Crystal, System, Functional, Remark, "q(EF = E_VBM), In0.5Ga0.5As [e]", Equilibrium charge state with EF at the conduction band edge of In0.5Ga0.5As [e]
As vacancy plus F close to the interface between Al2O3 and the cation-terminated (001) face of In0.5Ga0.5As, "7.9 Å into the In0.5Ga0.5As from interface 1, its upper cation-terminated (001) face against Al2O3", TASK, one site in one model; shallow levels aren't counted, 2, 0.00
As_Ga defect close to the pseudomorphic In0.5Ga0.5As-on-InP(001) interface, "in In0.5Ga0.5As, 8.1 Å from interface 1, bonded to 4 As atoms", HSE06 hybrid DFT, one site in one model; shallow levels aren't counted, 2, 0.00